r2SCAN+rVV10 gives a free-standing (-101) film of 8 cation layers cut from monoclinic (P21/c) ZrO2 (with 2 × (O replaced by 2 F) on each face per 35 Å² cell) (remark: not checked against measurements) a change from the bulk in the spacing between cation layers 1 and 2 (counted from the surface, mean of both faces) of -5.2 %, a change from the bulk in the spacing between cation layers 2 and 3 (counted from the surface, mean of both faces) of 2.4 %, a change from the bulk in the spacing between cation layers 3 and 4 (counted from the surface, mean of both faces) of -0.7 % and a change from the bulk in the spacing between cation layers 4 and 5 (counted from the surface, mean of both faces) of -1.2 %.